{"formula": "hydroxylated hexagonal La2O3(0001), with 10.0 OH per nm²", "case": "reaction OH* + N2H4 → NHNH2* + H2O (surface group's replacement), 1.20 nm² cell", "xc": "transition-state theory on ωB97M-V//r²SCAN+rVV10", "remark": "not checked against measurements; the barrier may be largely the molecule's release from another site; the products lie above the transition state; the saddle may be that of another motion", "common logarithm of the barrier-crossing frequency per free site, in s⁻¹, from the gas at 1 Torr and 100 °C": -5.9, "common logarithm of the barrier-crossing frequency per free site, in s⁻¹, from the gas at 1 Torr and 200 °C": -4.5, "common logarithm of the barrier-crossing frequency per free site, in s⁻¹, from the gas at 1 Torr and 300 °C": -3.5, "common logarithm of the barrier-crossing frequency per free site, in s⁻¹, from the gas at 1 Torr and 400 °C": -2.8, "log10(k/s⁻¹) from the adsorbed state at 100 °C": -4.7, "log10(k/s⁻¹) from the adsorbed state at 200 °C": -1.1}
{"formula": "α-cristobalite SiO2(101) surface with 4.9 single silanol groups/nm²", "case": "reaction O-TaCl4* + H2 → O-TaHCl3* + HCl (co-reactant's ligand exchange; following O-H* + TaCl5 → O-TaCl4* + HCl; the grafted Ta is bonded to one O and one OH of the surface), 1.63 nm² cell", "xc": "transition-state theory on rev-vdW-DF2//r²SCAN+rVV10", "remark": "r2SCAN+rVV10 missed its lab check on barriers; the products lie above the transition state", "common logarithm of the reaction rate in s⁻¹ per open site under 1 Torr of reactant gas at 100 °C": -12.9, "common logarithm of the reaction rate in s⁻¹ per open site under 1 Torr of reactant gas at 200 °C": -9.2, "common logarithm of the reaction rate in s⁻¹ per open site under 1 Torr of reactant gas at 300 °C": -6.8, "common logarithm of the reaction rate in s⁻¹ per open site under 1 Torr of reactant gas at 400 °C": -5.1}
{"formula": "Si(111), with one F on each top Si atom", "case": "etch step ClF(g) → Cl (on the site's own Si) + F (on the site's own Si), with the surface's Si-Si (the named bond) and Si-F parted, and Si-F formed (the first reaction of ClF near the Si-Si back bond of (*Si)3SiF), 1.15 nm² cell", "xc": "transition-state theory on HSE06-D3(BJ)//r²SCAN+rVV10 with a CCSD(T) cluster correction", "remark": "r2SCAN+rVV10 missed its lab check on barriers; another bond may react more easily", "log10 of the gas-surface reaction rate per open site in s⁻¹ at 1 Torr and 25 °C, gas phase as the initial state": -11.6, "log10 of the gas-surface reaction rate per open site in s⁻¹ at 1 Torr and 250 °C, gas phase as the initial state": -5.3, "log10 of the gas-surface reaction rate per open site in s⁻¹ at 1 Torr and 600 °C, gas phase as the initial state": -1.8}
{"formula": "(110) surface of diamond covered with hydrogen except at the reaction site", "case": "reaction H(g) + CH3* → CH2* + H2(g) (abstraction by a radical) at a surface C atom, a neighbouring C bears H, 1.07 nm² cell", "xc": "transition-state theory on ωB97M-V//r²SCAN+rVV10", "remark": "r2SCAN+rVV10 missed its lab check on barriers", "common logarithm of the barrier-crossing frequency per free site, in s⁻¹, from the gas at 1 Torr and 700 °C": 3.4, "common logarithm of the barrier-crossing frequency per free site, in s⁻¹, from the gas at 1 Torr and 900 °C": 3.7, "common logarithm of the barrier-crossing frequency per free site, in s⁻¹, from the gas at 1 Torr and 1100 °C": 3.8}
{"formula": "LiF(100)", "case": "ligand transfer F* + SiCl4 → Cl* + SiFCl3, which hands Cl to a top Li atom (originally bonded to 5 F), 1.18 nm² cell", "xc": "transition-state theory on r²SCAN+rVV10", "remark": "this method missed its lab check on barriers; a higher saddle may lie on the way; a lower path may exist; the saddle covers only a later part of the step", "log10 of the gas-surface reaction rate per open site in s⁻¹ at 1 Torr and 150 °C, gas phase as the initial state": -6.6, "log10 of the gas-surface reaction rate per open site in s⁻¹ at 1 Torr and 250 °C, gas phase as the initial state": -5.1, "log10 of the gas-surface reaction rate per open site in s⁻¹ at 1 Torr and 350 °C, gas phase as the initial state": -4.0, "log10(k/s⁻¹) from the adsorbed state at 150 °C": 0.1, "log10(k/s⁻¹) from the adsorbed state at 250 °C": 2.4, "log10(k/s⁻¹) from the adsorbed state at 350 °C": 3.9}
{"formula": "(2×1) Si0.5Ge0.5(100) with one hydrogen atom chemisorbed on each atom of the surface dimers", "case": "etch step (*Si)Ge(OH)3 + H2O(g) → *SiH + Ge(OH)4(g) (H2O breaking the last Ge-Si back bond; once the site has reacted with 2 H2O), at the Ge that starts bonded to O at 1.78, O at 1.79, O at 1.80 and Si at 2.39 Å, whose 2.39 Å bond breaks, 1.22 nm² cell", "xc": "transition-state theory on r²SCAN+rVV10", "remark": "this method missed its lab check on barriers; a lower path may exist; one random arrangement of the alloy", "log10 of the elementary-step rate per free surface site in s⁻¹ from the gas at p = 1 Torr and T = 25 °C": -23.2, "log10 of the elementary-step rate per free surface site in s⁻¹ from the gas at p = 1 Torr and T = 250 °C": -12.5, "log10 of the elementary-step rate per free surface site in s⁻¹ from the gas at p = 1 Torr and T = 600 °C": -6.7, "log10(k/s⁻¹) for barrier crossing from the adsorbed state at 25 °C": -20.6, "log10(k/s⁻¹) for barrier crossing from the adsorbed state at 250 °C": -6.8, "log10(k/s⁻¹) for barrier crossing from the adsorbed state at 600 °C": 0.5}
{"formula": "bare rutile GeO2(110)", "case": "etch step *Ge + *OH + HCl(g) → *Ge-Cl + H2O(g) (HCl turning OH into H2O; once the site has reacted with 1 HCl), 1.07 nm² cell", "xc": "transition-state theory on RPBE//r²SCAN+rVV10", "remark": "not checked against measurements; sensitive to the slab's thickness; the products lie above the transition state", "log10 of the elementary-step rate per free surface site in s⁻¹ from the gas at p = 1 Torr and T = 600 °C": 0.6}
{"formula": "Ge(110) capped by a monolayer of H, one on each topmost Ge", "case": "etch step Cl2(g) → Cl (on a further H) + Cl (on the site's own Ge and its neighbour Ge), with the surface's Ge-Ge (the named bond) and Ge-Ge and Ge-H parted, which frees HCl (the first reaction of Cl2 near the Ge-Ge back bond of (*Ge)(*GeH)GeCl2; once the site has reacted with 1 HCl), 1.36 nm² cell", "xc": "transition-state theory on HSE06-D3(BJ)//r²SCAN+rVV10", "remark": "r2SCAN+rVV10 missed its lab check on barriers; a lower path may exist; another bond may react more easily", "log10 of the gas-surface reaction rate per open site in s⁻¹ at 1 Torr and 25 °C, gas phase as the initial state": -0.7, "log10 of the gas-surface reaction rate per open site in s⁻¹ at 1 Torr and 250 °C, gas phase as the initial state": 0.8, "log10 of the gas-surface reaction rate per open site in s⁻¹ at 1 Torr and 600 °C, gas phase as the initial state": 1.7, "log10(k/s⁻¹) from the adsorbed state at 25 °C": 4.9, "log10(k/s⁻¹) from the adsorbed state at 250 °C": 8.1, "log10(k/s⁻¹) from the adsorbed state at 600 °C": 9.8}
{"formula": "YF3(010)", "case": "ligand transfer F* + HCl → Cl* + HF, which hands Cl to a top Y atom (originally bonded to 8 F), 1.66 nm² cell", "xc": "transition-state theory on ωB97M-V//r²SCAN+rVV10", "remark": "r2SCAN+rVV10 missed its lab check on barriers; a lower path may exist", "log10 of the gas-surface reaction rate per open site in s⁻¹ at 1 Torr and 150 °C, gas phase as the initial state": -0.4, "log10 of the gas-surface reaction rate per open site in s⁻¹ at 1 Torr and 250 °C, gas phase as the initial state": 0.1, "log10 of the gas-surface reaction rate per open site in s⁻¹ at 1 Torr and 350 °C, gas phase as the initial state": 0.4, "log10(k/s⁻¹) from the adsorbed state at 150 °C": 5.0, "log10(k/s⁻¹) from the adsorbed state at 250 °C": 6.4, "log10(k/s⁻¹) from the adsorbed state at 350 °C": 7.3}
{"formula": "hydroxylated monoclinic HfO2(-111), with 2.3 terminal OH and 2.3 bridging OH per nm²", "case": "reaction Cr(CO)6 → Cr(CO)5* + CO (neutral ligand's displacement), 1.31 nm² cell", "xc": "transition-state theory on ωB97M-V//r²SCAN+rVV10", "remark": "not checked against measurements; the barrier may be largely the molecule's release from another site", "common logarithm of the barrier-crossing frequency per free site, in s⁻¹, from the gas at 1 Torr and 100 °C": -6.2, "common logarithm of the barrier-crossing frequency per free site, in s⁻¹, from the gas at 1 Torr and 200 °C": -4.6, "common logarithm of the barrier-crossing frequency per free site, in s⁻¹, from the gas at 1 Torr and 300 °C": -3.5, "common logarithm of the barrier-crossing frequency per free site, in s⁻¹, from the gas at 1 Torr and 400 °C": -2.7}
{"formula": "4H-SiC(0001) surface with each topmost Si atom terminated by one H atom", "case": "etch step (*C)3Si• + NF3(g) → (*C)3SiF + NF2(g) (the dangling bond taking F from NF3), 0.98 nm² cell", "xc": "transition-state theory on HSE06-D3(BJ)//r²SCAN+rVV10 with a CCSD(T) cluster correction", "remark": "this method missed its lab check on barriers; on the hexagonally stacked one of this polytype's two terraces; semilocal DFT tends to lower or remove radicals' barriers", "log10 of the elementary-step rate per free surface site in s⁻¹ from the gas at p = 1 Torr and T = 25 °C": -1.0, "log10 of the elementary-step rate per free surface site in s⁻¹ from the gas at p = 1 Torr and T = 250 °C": 0.7, "log10 of the elementary-step rate per free surface site in s⁻¹ from the gas at p = 1 Torr and T = 600 °C": 1.8, "log10(k/s⁻¹) for barrier crossing from the adsorbed state at 25 °C": 7.5}
{"formula": "clean (110) face of GaAs", "case": "reaction PH3(g) → PH2* + H* (dissociative adsorption; PH2 goes to the Ga atom and H to the Bi atom) at two bonded surface atoms (bare Ga and bare Bi), 1.35 nm² cell", "xc": "transition-state theory on RPBE//r²SCAN+rVV10", "remark": "r2SCAN+rVV10 missed its lab check on barriers; a higher saddle may lie on the way", "common logarithm of the barrier-crossing frequency per free site, in s⁻¹, from the gas at 1 Torr and 400 °C": -7.1, "common logarithm of the barrier-crossing frequency per free site, in s⁻¹, from the gas at 1 Torr and 550 °C": -5.2, "common logarithm of the barrier-crossing frequency per free site, in s⁻¹, from the gas at 1 Torr and 700 °C": -3.9}
{"formula": "otherwise bare AlN(10-10)", "case": "reaction GeH4(g) + NH2* → NH(GeH3)* + H2(g) (exchange with a surface group; the molecule's Ge atom gives one of its own H atoms to the leaving group, and takes the surface's) at a surface Al atom, a neighbouring N bears H, 1.23 nm² cell", "xc": "transition-state theory on ωB97M-V//r²SCAN+rVV10", "remark": "not checked against measurements; a lower path may exist; the reference surface relaxed to a lower form; the surface rearranged as it relaxed", "common logarithm of the barrier-crossing frequency per free site, in s⁻¹, from the gas at 1 Torr and 1100 °C": -4.3, "common logarithm of the barrier-crossing frequency per free site, in s⁻¹, from the gas at 1 Torr and 1350 °C": -2.7, "common logarithm of the barrier-crossing frequency per free site, in s⁻¹, from the gas at 1 Torr and 1600 °C": -1.6, "common logarithm of the rate constant in s⁻¹ for going from an intermediate over the barrier at 1100 °C": 1.9, "common logarithm of the rate constant in s⁻¹ for going from an intermediate over the barrier at 1350 °C": 3.9, "common logarithm of the rate constant in s⁻¹ for going from an intermediate over the barrier at 1600 °C": 5.4}
{"formula": "H-covered Si(001)-(2×1) whose reaction site has one P atom directly underneath", "case": "reaction GeH4(g) + H* → GeH3* + H2(g) (exchange with a surface group; the molecule's Ge atom gives one of its own H atoms to the leaving group, and takes the surface's) at a surface Si atom, 2.36 nm² cell", "xc": "transition-state theory on r²SCAN+rVV10", "remark": "not checked against measurements", "common logarithm of the barrier-crossing frequency per free site, in s⁻¹, from the gas at 1 Torr and 400 °C": -9.2, "common logarithm of the barrier-crossing frequency per free site, in s⁻¹, from the gas at 1 Torr and 600 °C": -5.9, "common logarithm of the barrier-crossing frequency per free site, in s⁻¹, from the gas at 1 Torr and 800 °C": -3.7, "common logarithm of the barrier-crossing frequency per free site, in s⁻¹, from the gas at 1 Torr and 1000 °C": -2.2}
{"formula": "fluorinated anatase-phase TiO2(001) with 4.7 nm⁻² of terminal F", "case": "etch step HF(g) → F (on 1 Ti) + H (on 1 O), with the surface's Ti-F formed (HF splitting its H-F bond, starting over Ti and O), 1.28 nm² cell", "xc": "transition-state theory on ωB97M-V//r²SCAN+rVV10", "remark": "not checked against measurements", "log10 of the gas-surface reaction rate per open site in s⁻¹ at 1 Torr and 600 °C, gas phase as the initial state": 4.4, "log10(k/s⁻¹) from the adsorbed state at 25 °C": 11.6, "log10(k/s⁻¹) from the adsorbed state at 250 °C": 11.9, "log10(k/s⁻¹) from the adsorbed state at 600 °C": 12.1}
{"formula": "(-111) crystal plane of beta-phase ZrF4, as a surface", "case": "ligand transfer F* + SiBr4 → Br* + SiFBr3, which hands Br to a top Zr atom (originally bonded to 6 F), 1.80 nm² cell", "xc": "transition-state theory on r²SCAN+rVV10", "remark": "this method missed its lab check on barriers", "log10 of the gas-surface reaction rate per open site in s⁻¹ at 1 Torr and 150 °C, gas phase as the initial state": -5.5, "log10 of the gas-surface reaction rate per open site in s⁻¹ at 1 Torr and 250 °C, gas phase as the initial state": -4.5, "log10 of the gas-surface reaction rate per open site in s⁻¹ at 1 Torr and 350 °C, gas phase as the initial state": -3.8, "log10(k/s⁻¹) from the adsorbed state at 150 °C": 1.0, "log10(k/s⁻¹) from the adsorbed state at 250 °C": 3.0, "log10(k/s⁻¹) from the adsorbed state at 350 °C": 4.3}